Calculated properties

- HfZr in P-3m1: PW91 (remark: doubtful: it includes the strain energy of another functional's geometry) mixing energy relative to Zr and Hf in the P6/mmm structure -39.77 meV/atom